First-principles data

According to DFT (PBE), Rb2ZrI6 (space group Fm-3m) has a net magnetic moment of 0.00 μB per atom.
At the DFT (PBE) level, Sc3IrC4 (space group Immm) shows a net magnetic moment of 0.00 μB per atom.
According to DFT (PBE), Ba2YGaTe5 (space group Cmc21) has a density of 5.41 g/cm³, an energy above competing phases of 6 meV/atom and a cohesive energy of 3.84 eV/atom.
According to DFT (r2SCAN), CaSn(BO3)2 (space group R-3c) has a net magnetic moment of 0.00 μB per atom.